DFT results

Task: estimate the HSE06-D3(BJ) on r²SCAN+rVV10 geometries result for a parallel bilayer of H-WTe2 on HfS2 in AbC CaC stacking (atomic planes listed from the bottom, A/B/C for anions, layers strained to share one in-plane unit cell) (remark: not checked against measurements; rough, as the gap is nearly or fully closed; sensitive to the layer spacing, which this method didn't relax).
Answer: energy relative to AbC AbA stacking 136.85 meV per unit cell